First-principles data

## tetragonal Mn2InAl (space group No. 123)
SCAN+rVV10 results
remark: doubtful
formation energy per atom: -0.13 eV per atom

## monoclinic Ba3Sr3Se2Te4 (space group No. 5)
DFT-r2SCAN results
formation energy per atom: -2.15 eV per atom

## orthorhombic AgSbSe3 (space group No. 63)
BLYP results
remark: doubtful: it includes the strain energy of another functional's geometry
formation energy per atom: 0.00 eV per atom

## triclinic CsPOBrCl3 (space group No. 1)
TPSS results
remark: doubtful: it includes the strain energy of another functional's geometry
formation energy per atom: -1.17 eV per atom

## tetragonal GaAlP2 (space group No. 122)
PET-OMAD-S (machine-learned potential) results
formation energy per atom: -0.48 eV per atom

## rhombohedral CsLuTeSe (space group No. 160)
r2SCAN+D3(BJ)-ATM results
formation energy per atom: -1.76 eV per atom

## tetragonal CaHfP (space group No. 129)
DFT-r2SCAN results
formation energy per atom: -0.97 eV per atom

## hexagonal RuAu3 (space group No. 187)
AM05 results
formation energy per atom: 0.29 eV per atom

## monoclinic Ag4SiGeS6 (space group No. 8)
SCAN+rVV10 results
remark: doubtful: it includes the strain energy of another functional's geometry
formation energy per atom: -0.36 eV per atom

## TiV2SiC4 (space group P3m1)
DFT (LDA) results
remark: doubtful: it includes the strain energy of another functional's geometry
formation energy per atom: 0.07 eV per atom

## cubic Zr3SnO (space group No. 221)
DFT-r2SCAN results
formation energy per atom: -1.28 eV per atom

## hexagonal Ti2In (space group No. 194)
DFT (LDA) results
formation energy per atom: -0.19 eV per atom